{"compound": "oxygen vacancy with an added hydrogen atom near the interface of orthorhombic Hf₀.₅Zr₀.₅O₂(100) deposited on amorphous SiO₂", "system": "depth in a-SiO₂ = 5.7 Å, relative to interface 1", "method": "r2SCAN meta-GGA", "remark": "one site in one model; one charge is only metastable; the same calculation in HSE06 missed its lab check", "transition level above valence band of orthorhombic Hf0.5Zr0.5O2 (0/-1) [eV]": 4.46}
{"compound": "an O vacancy near the interface of orthorhombic Hf0.5Zr0.5O2(100) on amorphous Al2O3", "system": "3.3 Å into the orthorhombic Hf0.5Zr0.5O2 from interface 1, at a site bonded to 1 Hf + 2 Zr", "method": "TASK", "remark": "one site in one model; a metastable level in HSE06; the same calculation in HSE06 missed its lab check", "transition level above valence band of orthorhombic Hf0.5Zr0.5O2 (0/-1) [eV]": 4.80, "transition level above valence band of orthorhombic Hf0.5Zr0.5O2 (-1/-2) [eV]": 4.88}